scalar-relativistic PBE0 gives an isolated pair of neutral Cu and As atoms (lowest electronic state found, relative to the separate atoms) (remark: not checked against measurements) an interaction potential at an internuclear distance of 2 Å of -1.695 eV.

scalar-relativistic r2SCAN predicts that an isolated pair of neutral N and Cr atoms (lowest electronic state found, relative to the separate atoms) (remark: not checked against measurements) has an interaction potential at an internuclear distance of 1.4 Å of -3.049 eV.

scalar-relativistic PBE0 predicts that an isolated pair of neutral O and Hf atoms (lowest electronic state found, relative to the separate atoms) (remark: not checked against measurements; lacks spin-orbit coupling, which matters here) has an interaction potential at an internuclear distance of 1.4 Å of -3.816 eV and an interaction potential at an internuclear distance of 1.5 Å of -6.587 eV.

scalar-relativistic r2SCAN predicts that an isolated neutral O–Rb atom pair (zero of energy at infinitely separated atoms, lowest electronic state obtained) (remark: not checked against measurements) has an interaction potential at an internuclear distance of 1 Å of 43.59 eV, an interaction potential at an internuclear distance of 1.1 Å of 25.51 eV, an interaction potential at an internuclear distance of 1.2 Å of 14.92 eV, an interaction potential at an internuclear distance of 1.3 Å of 8.597 eV, an interaction potential at an internuclear distance of 1.4 Å of 4.671 eV and an interaction potential at an internuclear distance of 1.5 Å of 2.098 eV.

scalar-relativistic Hartree-Fock predicts that an isolated neutral B–Ne atom pair (zero of energy at infinitely separated atoms, lowest electronic state obtained) (remark: not checked against measurements) has an interaction potential at an internuclear distance of 0.6 Å of 87.85 eV, an interaction potential at an internuclear distance of 0.7 Å of 48.97 eV, an interaction potential at an internuclear distance of 0.8 Å of 28.41 eV, an interaction potential at an internuclear distance of 0.9 Å of 17.02 eV, an interaction potential at an internuclear distance of 1 Å of 10.71 eV and an interaction potential at an internuclear distance of 1.1 Å of 7.156 eV.

scalar-relativistic r2SCAN gives an isolated neutral Na–Ba atom pair (zero of energy at infinitely separated atoms, lowest electronic state obtained) (remark: not checked against measurements) an interaction potential at an internuclear distance of 1.8 Å of 8.170 eV, an interaction potential at an internuclear distance of 2 Å of 4.455 eV, an interaction potential at an internuclear distance of 2.2 Å of 2.517 eV, an interaction potential at an internuclear distance of 2.4 Å of 1.444 eV, an interaction potential at an internuclear distance of 2.6 Å of 0.803 eV and an interaction potential at an internuclear distance of 2.8 Å of 0.400 eV.

scalar-relativistic Hartree-Fock gives an isolated neutral Sr–Os atom pair (zero of energy at infinitely separated atoms, lowest electronic state obtained) (remark: not checked against measurements; lacks spin-orbit coupling, which matters here) an interaction potential at an internuclear distance of 1.8 Å of 7.839 eV, an interaction potential at an internuclear distance of 2 Å of 4.339 eV and an interaction potential at an internuclear distance of 2.2 Å of 2.416 eV.

scalar-relativistic PBE0 predicts that an isolated pair of neutral Li and Nb atoms (lowest electronic state found, relative to the separate atoms) (remark: not checked against measurements) has an interaction potential at an internuclear distance of 1.4 Å of 5.612 eV, an interaction potential at an internuclear distance of 1.5 Å of 4.074 eV, an interaction potential at an internuclear distance of 1.6 Å of 2.637 eV, an interaction potential at an internuclear distance of 1.8 Å of 0.894 eV, an interaction potential at an internuclear distance of 2 Å of -0.004 eV and an interaction potential at an internuclear distance of 2.2 Å of -0.444 eV.

scalar-relativistic r2SCAN gives an isolated pair of neutral Ne and Te atoms (lowest electronic state found, relative to the separate atoms) (remark: not checked against measurements) an interaction potential at an internuclear distance of 0.2 Å of 9388.5 eV, an interaction potential at an internuclear distance of 0.25 Å of 5782.4 eV, an interaction potential at an internuclear distance of 0.3 Å of 3826.0 eV, an interaction potential at an internuclear distance of 0.35 Å of 2668.8 eV, an interaction potential at an internuclear distance of 0.4 Å of 1907.8 eV and an interaction potential at an internuclear distance of 0.45 Å of 1378.8 eV.

scalar-relativistic LDA gives an isolated neutral Fe–Ir atom pair (zero of energy at infinitely separated atoms, lowest electronic state obtained) (remark: not checked against measurements; lacks spin-orbit coupling, which matters here) an interaction potential at an internuclear distance of 1 Å of 133.4 eV, an interaction potential at an internuclear distance of 1.1 Å of 76.91 eV, an interaction potential at an internuclear distance of 1.2 Å of 43.06 eV, an interaction potential at an internuclear distance of 1.3 Å of 22.93 eV, an interaction potential at an internuclear distance of 1.4 Å of 11.09 eV and an interaction potential at an internuclear distance of 1.5 Å of 4.213 eV.

scalar-relativistic CCSD(T) gives an isolated pair of neutral S and Ru atoms (lowest electronic state found, relative to the separate atoms) (remark: not checked against measurements) an interaction potential at an internuclear distance of 1.4 Å of 11.29 eV, an interaction potential at an internuclear distance of 1.5 Å of 5.071 eV, an interaction potential at an internuclear distance of 1.6 Å of 1.229 eV, an interaction potential at an internuclear distance of 1.8 Å of -2.538 eV and an interaction potential at an internuclear distance of 2 Å of -3.842 eV.

scalar-relativistic Hartree-Fock gives an isolated neutral S–Ni atom pair (zero of energy at infinitely separated atoms, lowest electronic state obtained) (remark: not checked against measurements) an interaction potential at an internuclear distance of 0.2 Å of 8536.5 eV, an interaction potential at an internuclear distance of 0.25 Å of 5344.5 eV, an interaction potential at an internuclear distance of 0.3 Å of 3493.1 eV, an interaction potential at an internuclear distance of 0.35 Å of 2352.4 eV, an interaction potential at an internuclear distance of 0.4 Å of 1627.1 eV and an interaction potential at an internuclear distance of 0.45 Å of 1164.5 eV.

scalar-relativistic ωB97M-V predicts that an isolated pair of neutral Li and Cu atoms (lowest electronic state found, relative to the separate atoms) (remark: not checked against measurements) has an interaction potential at an internuclear distance of 1.3 Å of 3.074 eV, an interaction potential at an internuclear distance of 1.4 Å of 1.558 eV, an interaction potential at an internuclear distance of 1.5 Å of 0.470 eV, an interaction potential at an internuclear distance of 1.6 Å of -0.321 eV and an interaction potential at an internuclear distance of 1.8 Å of -1.307 eV.

scalar-relativistic r2SCAN gives an isolated neutral Fe–Sb atom pair (zero of energy at infinitely separated atoms, lowest electronic state obtained) (remark: not checked against measurements) an interaction potential at an internuclear distance of 0.7 Å of 631.8 eV, an interaction potential at an internuclear distance of 0.8 Å of 389.6 eV, an interaction potential at an internuclear distance of 0.9 Å of 249.5 eV, an interaction potential at an internuclear distance of 1 Å of 160.9 eV, an interaction potential at an internuclear distance of 1.1 Å of 102.8 eV and an interaction potential at an internuclear distance of 1.2 Å of 65.94 eV.

scalar-relativistic MP2 gives an isolated neutral Ag–Bi atom pair (zero of energy at infinitely separated atoms, lowest electronic state obtained) (remark: not checked against measurements; lacks spin-orbit coupling, which matters here) an interaction potential at an internuclear distance of 1.2 Å of 141.7 eV, an interaction potential at an internuclear distance of 1.3 Å of 91.63 eV, an interaction potential at an internuclear distance of 1.4 Å of 58.83 eV, an interaction potential at an internuclear distance of 1.5 Å of 37.38 eV, an interaction potential at an internuclear distance of 1.6 Å of 23.48 eV and an interaction potential at an internuclear distance of 1.8 Å of 8.548 eV.

scalar-relativistic ωB97M-V gives an isolated neutral Ne–Na atom pair (zero of energy at infinitely separated atoms, lowest electronic state obtained) (remark: not checked against measurements) an interaction potential at an internuclear distance of 0.35 Å of 787.8 eV, an interaction potential at an internuclear distance of 0.4 Å of 554.5 eV, an interaction potential at an internuclear distance of 0.45 Å of 400.0 eV, an interaction potential at an internuclear distance of 0.5 Å of 295.9 eV, an interaction potential at an internuclear distance of 0.6 Å of 175.3 eV and an interaction potential at an internuclear distance of 0.7 Å of 116.1 eV.

scalar-relativistic PBE0 predicts that an isolated neutral F–Mo atom pair (zero of energy at infinitely separated atoms, lowest electronic state obtained) (remark: not checked against measurements) has an interaction potential at an internuclear distance of 0.5 Å of 766.7 eV, an interaction potential at an internuclear distance of 0.6 Å of 424.6 eV, an interaction potential at an internuclear distance of 0.7 Å of 233.8 eV, an interaction potential at an internuclear distance of 0.8 Å of 131.9 eV, an interaction potential at an internuclear distance of 0.9 Å of 76.64 eV and an interaction potential at an internuclear distance of 1 Å of 45.41 eV.

scalar-relativistic PBE0 predicts that an isolated neutral Se–Tl atom pair (zero of energy at infinitely separated atoms, lowest electronic state obtained) (remark: not checked against measurements; lacks spin-orbit coupling, which matters here) has an interaction potential at an internuclear distance of 1.8 Å of 4.174 eV, an interaction potential at an internuclear distance of 2 Å of -0.338 eV and an interaction potential at an internuclear distance of 2.2 Å of -2.105 eV.

scalar-relativistic CCSD(T) gives an isolated neutral Cr–Fe atom pair (zero of energy at infinitely separated atoms, lowest electronic state obtained) (remark: not checked against measurements; less sure, as one determinant describes the pair poorly) an interaction potential at an internuclear distance of 1.1 Å of 29.79 eV, an interaction potential at an internuclear distance of 1.2 Å of 15.78 eV, an interaction potential at an internuclear distance of 1.3 Å of 8.246 eV, an interaction potential at an internuclear distance of 1.4 Å of 4.233 eV, an interaction potential at an internuclear distance of 1.5 Å of 2.678 eV and an interaction potential at an internuclear distance of 1.6 Å of 1.343 eV.

scalar-relativistic MP2 gives an isolated pair of neutral Ca and Cd atoms (lowest electronic state found, relative to the separate atoms) (remark: not checked against measurements) an interaction potential at an internuclear distance of 2.2 Å of 3.105 eV, an interaction potential at an internuclear distance of 2.4 Å of 1.727 eV, an interaction potential at an internuclear distance of 2.6 Å of 0.914 eV, an interaction potential at an internuclear distance of 2.8 Å of 0.443 eV, an interaction potential at an internuclear distance of 3 Å of 0.179 eV and an interaction potential at an internuclear distance of 3.25 Å of 0.013 eV.

scalar-relativistic PBE0 gives an isolated pair of neutral Si and Mn atoms (lowest electronic state found, relative to the separate atoms) (remark: not checked against measurements) an interaction potential at an internuclear distance of 0.15 Å of 11836.8 eV, an interaction potential at an internuclear distance of 0.2 Å of 6773.3 eV, an interaction potential at an internuclear distance of 0.25 Å of 4325.7 eV, an interaction potential at an internuclear distance of 0.3 Å of 2869.0 eV, an interaction potential at an internuclear distance of 0.35 Å of 1937.8 eV and an interaction potential at an internuclear distance of 0.4 Å of 1353.5 eV.

scalar-relativistic LDA gives an isolated neutral Se–Ir atom pair (zero of energy at infinitely separated atoms, lowest electronic state obtained) (remark: not checked against measurements; lacks spin-orbit coupling, which matters here) an interaction potential at an internuclear distance of 1.8 Å of -2.926 eV and an interaction potential at an internuclear distance of 2 Å of -5.172 eV.

scalar-relativistic LDA gives an isolated neutral Cd–Ir atom pair (zero of energy at infinitely separated atoms, lowest electronic state obtained) (remark: not checked against measurements) an interaction potential at an internuclear distance of 0.9 Å of 445.0 eV and an interaction potential at an internuclear distance of 1 Å of 277.6 eV.

scalar-relativistic CCSD(T) predicts that an isolated neutral P–Zn atom pair (zero of energy at infinitely separated atoms, lowest electronic state obtained) (remark: not checked against measurements) has an interaction potential at an internuclear distance of 1.1 Å of 41.58 eV, an interaction potential at an internuclear distance of 1.2 Å of 27.55 eV, an interaction potential at an internuclear distance of 1.3 Å of 18.22 eV, an interaction potential at an internuclear distance of 1.4 Å of 11.89 eV, an interaction potential at an internuclear distance of 1.5 Å of 7.589 eV and an interaction potential at an internuclear distance of 1.6 Å of 4.704 eV.